formula, case, functional, remark, -1/-3 CTL referenced to the VBM of amorphous InGa3Zn2O8 [eV]
V_Ga in the near-interface region of an amorphous Al2O3/amorphous InGa3Zn2O8 heterostructure, 2.2 Å from interface 1 on the amorphous InGa3Zn2O8 side, HSE06, one site in one model; the defect moves or rebonds away from this site; includes a wider rearrangement of the stack; this method missed its lab check, 1.79